| Crystal | Symmetry | Functional | Remark | net magnetization [Bohr magnetons per atom] |
|---|---|---|---|---|
| MnTe | P4/nmm, tetragonal | r²SCAN+rVV10 | - | 0.00 |
| HfMnNiZn2Ge4 | P4/nmm, tetragonal | DFT-r2SCAN | - | 0.00 |
| Cs3SI | Pnma, orthorhombic | DFT-r2SCAN | - | 0.00 |
| CrNiSi2 | R3, rhombohedral | DFT-r2SCAN | the magnetic order is undecided | 0.23 |
| Zr2AuIn2 | P-4m2 | DFT-r2SCAN | the magnetic order is undecided | 0.05 |
| KHgP | P63/mmc | r²SCAN+rVV10 | - | 0.00 |
| Ti2WO7 | P21 | r²SCAN+rVV10 | - | 0.00 |
| Sr4PbTe4Se | R3m, rhombohedral | HSE06+D3 | - | 0.00 |
| Co2CuGa4 | P4/mmm, tetragonal | DFT-r2SCAN | - | 0.00 |
| RuCu3Si3 | P-1, triclinic | DFT-r2SCAN | - | 0.00 |
| K2Cu4Co2S5 | I4/mmm, tetragonal | DFT-r2SCAN | the magnetic order is undecided | 0.00 |
| Mg2MnRuN4 | Imma | DFT-r2SCAN | - | 0.13 |
| Cu(OH)Br | P-1 | r²SCAN+rVV10 | - | 0.00 |
| Mg2HfAs | Pbcm, orthorhombic | r²SCAN+rVV10 | - | 0.00 |
| Mn2AlO2F3 | Cc, monoclinic | r²SCAN+U | - | 0.00 |
| Zr2Zn2Sn | P-62m, hexagonal | DFT-r2SCAN | - | 0.00 |